When a surface Hf atom (bonded to 5 O and F, and to Cl of the adsorbate; 3.4 Å below the adsorbate-free surface's top heavy atom) beside reacted Si2Cl6 (split into Cl5FSi2 (with F from the slab, on Hf) and Cl (on Hf)) on amorphous HfO2 with a surface fluorine density of 6.7 nm⁻² (θ = 0.84 nm⁻²) is calculated with PBEsol ΔSCF on r²SCAN+rVV10 geometries (remark: its lab check passed, but had no case like this; one small patch, and a learned potential made the glass; the surface is metastable, as it has a lower form; other products may be lower; less sure for a transition metal in a compound), the EB(Hf 4f7/2) − EB(substrate Hf 4f7/2) is 0.64 eV.